DFT results

BiScO₄ (space group I4₁md, #109) / r²SCAN / optical dielectric constant 5.56 / lowest optical phonon frequency at Γ 81 cm^-1 / top of the phonon spectrum at Γ with the LO–TO correction applied 685 cm^-1 / average polar-mode frequency ⟨ω⟩ 263 cm^-1
BaSmCuS₃ (space group Cmcm, #63) / r2SCANh / optical dielectric constant 5.75 / lowest optical phonon frequency at Γ 56 cm^-1 / top of the phonon spectrum at Γ with the LO–TO correction applied 322 cm^-1
CuMoO4-III (space group P-1) / HSE06, on the structure from r2SCAN / optical dielectric constant 5.27
pyrochlore samarium dititanate / r²SCAN / optical dielectric constant 5.50 / lowest optical phonon frequency at Γ -35 cm^-1 / top of the phonon spectrum at Γ with the LO–TO correction applied 757 cm^-1
melilite-type Er₂Be₂GeO₇ / r2SCANh / optical dielectric constant 3.41 / lowest optical phonon frequency at Γ 87 cm^-1 / top of the phonon spectrum at Γ with the LO–TO correction applied 1044 cm^-1
ordered PbZr₀.₂₅Ti₀.₇₅O₃ (space group I4mm, #107) / r2SCANh / optical dielectric constant 5.58 / lowest optical phonon frequency at Γ 50 cm^-1 / top of the phonon spectrum at Γ with the LO–TO correction applied 858 cm^-1
lithium aluminum telluride (space group I4̄2d, #122) / r²SCAN / optical dielectric constant 5.60
La₂Si₃O₉ (space group P6₃/m, #176) / r2SCAN0 / optical dielectric constant 2.76 / lowest optical phonon frequency at Γ 72 cm^-1 / top of the phonon spectrum at Γ with the LO–TO correction applied 1125 cm^-1
Sm₂MgTiO₆ (space group P2₁/c, #14) / r2SCAN+U / optical dielectric constant 4.55 / frequency of the lowest-lying optical mode 91 cm^-1 / top of the phonon spectrum at Γ with the LO–TO correction applied 703 cm^-1 / refractive index for light polarised along the slowest principal axis 2.15 / largest principal component of the Born dynamical charge on titanium 5.28 e
Y₂CrO₆ (space group I4̄2m, #121) / r²SCAN / optical dielectric constant 4.05 / lowest optical phonon frequency at Γ 74 cm^-1 / top of the phonon spectrum at Γ with the LO–TO correction applied 1049 cm^-1 / average polar-mode frequency ⟨ω⟩ 137 cm^-1
spinel nickel germanate / HSE06, on the structure from r2SCAN+U / optical dielectric constant 4.12
BaLu₂O₄ (space group Pnma, #62) / PBE0 / optical dielectric constant 3.85 / lowest optical phonon frequency at Γ 50 cm^-1 / top of the phonon spectrum at Γ with the LO–TO correction applied 585 cm^-1
La₃GaO₆ (space group Cmc2₁, #36) / r²SCAN / optical dielectric constant 4.02 / lowest optical phonon frequency at Γ 65 cm^-1 / top of the phonon spectrum at Γ with the LO–TO correction applied 644 cm^-1 / average polar-mode frequency ⟨ω⟩ 194 cm^-1
Li7W5O16 (space group P1) / HSE06, on the structure from r2SCAN+U+rVV10 / optical dielectric constant 4.38
Li₅Fe₅Cr₂O₁₂ (space group C2, #5) / HSE06, on the structure from r2SCAN+U / optical dielectric constant 5.25
CdAlSbTe (space group Cc, #9) / HSEsol / optical dielectric constant 8.83 / lowest optical phonon frequency at Γ 42 cm^-1 / top of the phonon spectrum at Γ with the LO–TO correction applied 349 cm^-1
cubic strontium stannate (space group Pm3̄m, #221) / r²SCAN / optical dielectric constant 3.87 / frequency of the lowest-lying optical mode 84 cm^-1 / top of the phonon spectrum at Γ with the LO–TO correction applied 796 cm^-1
ordered Sn₀.₂₅Ge₀.₇₅O₂ (space group Immm, #71) / r2SCANh / optical dielectric constant 3.89 / lowest optical phonon frequency at Γ 137 cm^-1 / top of the phonon spectrum at Γ with the LO–TO correction applied 875 cm^-1
chalcopyrite AgAlSe2 (space group I-42d) / r2SCANh / optical dielectric constant 5.76 / lowest optical phonon frequency at Γ 30 cm^-1 / top of the phonon spectrum at Γ with the LO–TO correction applied 396 cm^-1
ZnIn2SnO6 (space group R3) / r2SCANh / optical dielectric constant 4.10 / lowest optical phonon frequency at Γ 116 cm^-1 / top of the phonon spectrum at Γ with the LO–TO correction applied 669 cm^-1
thortveitite-type indium disilicate / r2SCANh / optical dielectric constant 3.12 / lowest optical phonon frequency at Γ 112 cm^-1 / top of the phonon spectrum at Γ with the LO–TO correction applied 1229 cm^-1
ordered Cd₀.₅Zn₀.₅Te₀.₂₅Se₀.₇₅ (space group C2, #5) / r2SCANh / optical dielectric constant 6.44 / lowest optical phonon frequency at Γ 50 cm^-1 / top of the phonon spectrum at Γ with the LO–TO correction applied 231 cm^-1
Li₂Ta₄O₁₁ (space group R3̄c, #167) / HSE / optical dielectric constant 4.34 / lowest optical phonon frequency at Γ 62 cm^-1 / top of the phonon spectrum at Γ with the LO–TO correction applied 928 cm^-1
YMoO₃ (space group Pnma, #62) / HSE06, on the structure from r2SCAN+U / optical dielectric constant 5.25
Sr₂Ti₃O₈ (space group C2/m, #12) / HSE / optical dielectric constant 4.01 / lowest optical phonon frequency at Γ 53 cm^-1 / top of the phonon spectrum at Γ with the LO–TO correction applied 764 cm^-1
AlGeSe₃ (space group P3̄1m, #162) / r²SCAN / optical dielectric constant 7.57
Sr₂ZnSbP (space group Cmc2₁, #36) / r²SCAN / optical dielectric constant 8.62 / lowest optical phonon frequency at Γ 55 cm^-1 / top of the phonon spectrum at Γ with the LO–TO correction applied 329 cm^-1 / lowest polar phonon frequency 55 cm^-1 / static birefringence Δn(0) 0.248
La₃YO₆ (space group R3̄, #148) / PBE0 / optical dielectric constant 3.69 / lowest optical phonon frequency at Γ 77 cm^-1 / top of the phonon spectrum at Γ with the LO–TO correction applied 574 cm^-1
B20 RuGe (space group P213) / r2SCAN0 / optical dielectric constant 19.80 / lowest optical phonon frequency at Γ 136 cm^-1 / top of the phonon spectrum at Γ with the LO–TO correction applied 352 cm^-1
ZnAs (space group Pbca) / r²SCAN / optical dielectric constant 16.49 / lowest optical phonon frequency at Γ 58 cm^-1 / top of the phonon spectrum at Γ with the LO–TO correction applied 260 cm^-1 / average polar-mode frequency ⟨ω⟩ 113 cm^-1
defect chalcopyrite manganese gallium selenide / HSE06, on the structure from r2SCAN+rVV10 / optical dielectric constant 6.23
K₃SmSb₂O₆ (space group P3̄m1, #164) / r2SCANh / optical dielectric constant 3.31 / lowest optical phonon frequency at Γ -32 cm^-1 / top of the phonon spectrum at Γ with the LO–TO correction applied 809 cm^-1